Computed values

- Pt3Te2 (platinum telluride) [R32]: DFT-PBEsol electron-phonon resistivity at 300 K 21.0 μΩ-cm